DFT results

We ran r2SCAN+rVV10 on I-42d AgGaTe2(101) on Fm-3m KBr(100) and found that its work of separation W_sep is 0.190 J m-2, its minimum atom–atom distance between film and substrate is 2.82 Å and its potential step due to the interface dipole is 0.630 eV.
We ran r2SCAN+rVV10 with HSE06 band edges on the tetragonal Tb2O2Te (102)/hexagonal CdS (10-10) interface (remark: 4f levels left out) and found that its valence band lineup (Tb2O2Te measured from CdS) is 1.45 eV and its conduction band lineup (Tb2O2Te measured from CdS) is 1.02 eV.
We ran r2SCAN+rVV10 on tetragonal TaRu (110) deposited on rhombohedral LaCuO2 (01-12) and found that its minimum atom–atom distance between film and substrate is 1.85 Å and its potential step due to the interface dipole is 1.82 eV.
When the (100) surface of SrCu2O2 in I41/amd is calculated with DFT (r2SCAN), the E_vac − E_VBM is 3.79 eV.
We ran r2SCAN+rVV10 on cubic AlP (110) deposited on cubic K2Pt (111), fit 2 and found that its work of separation W_sep is 0.272 J m-2, its minimum atom–atom distance between film and substrate is 3.16 Å and its potential step due to the interface dipole is 1.51 eV.
When α-Al (100) deposited on monoclinic La2Si2O7 (100) is calculated with r2SCAN+rVV10 (remark: this method failed a lab check: work of separation), the work of separation W_sep is 0.418 J m-2.
When HfO2 (001) (tetragonal zirconia structure) covered by Bi (0001) is calculated with r2SCAN+rVV10 (remark: this method failed a lab check: a work of adhesion's change between two substrates), the work of separation W_sep is 0.380 J m-2 and the adhesion energy Wad (capped at twice the metal's surface energy) is 0.383 J m-2.
We ran r2SCAN+rVV10 on A15 Nb3Au (110) deposited on cubic BaZrO3 (110) (remark: this method failed a lab check: work of separation) and found that its work of separation W_sep is 2.30 J m-2.